{"formula": "BaGeS4Sr", "sg": "#11", "xc": "r²SCAN+rVV10", "conduction-band density-of-states effective mass [m0]": 1.7, "conduction band effective density of states Nc at room temperature [cm^-3]": 5.5e+19, "energy offset of the second conduction band from the first [eV]": 0.02, "mh* [m0]": 0.81, "valence band DOS mass [m0]": 1.7, "NV (300 K) [cm^-3]": 5.7e+19}